Computed values

| Compound | Symmetry | Method | Remark | CBM effective mass [m_e] |
|---|---|---|---|---|
| CaLi₂I₄ | C2/m, #12 | PBEsol | - | 0.73 |
| MgLiCsS₂ | C2/m, #12 | PBEsol | - | 0.33 |
| BeBaPH | P3m1, #156 | TASK | - | 0.76 |
| ZnCs₂Cl₄ | I4/mmm, #139 | HLE16 | - | 0.70 |
| InLaS₂ | P6₃/mmc, #194 | PBEsol | - | 0.66 |
| Rb2KNaAu4Se2S2 | Imm2 | PBEsol | - | 0.37 |
| Ge₂SnS₃Se₃ | P3m1, #156 | HLE17 | doubtful: the gap is so narrow that the bands may be inverted | 0.44 |
| YLiS₂ | I4̄2d, #122 | r²SCAN | - | 0.82 |